DFT results

baddeleyite-type TaNO, pressure: 20 GPa; r²SCAN; computed band gap 2.3 eV; vs expt.: TaNO (P21/c) at ambient pressure: band gap 2.5 eV